Compound; Space group; System; Method; Workfunction [eV]
orthorhombic CrAl₇ (101) surface; No. 65; -; r2SCAN; 4.11
Zr5N2; C2/c; (21-1) surface; r2SCAN; 3.10